Simulation summary

K2Mg(O2)2 in I-42d
functional: DFT-r2SCAN
heat of formation: -1.4 eV/atom

La₂WReN₆ in R-3
functional: DFT-r2SCAN
heat of formation: -1.0 eV/atom

CaIr₂Si₂ in Pnma
functional: DFT-r2SCAN
heat of formation: -0.9 eV/atom

Ti₂₄N₃₁ in C2/m
functional: DFT-r2SCAN
heat of formation: -1.6 eV/atom

ZnAl₂Te₂Se₂ in C2
functional: r2SCAN+rVV10
heat of formation: -0.7 eV/atom

Nb₇N₉ in P3₁21
functional: DFT-r2SCAN
heat of formation: -1.2 eV/atom

Ba₂Ta₁₅O₃₂ in R-3
functional: DFT-r2SCAN
heat of formation: -3.0 eV/atom

Cu23O12 in P-1
functional: DFT-r2SCAN
heat of formation: -0.5 eV/atom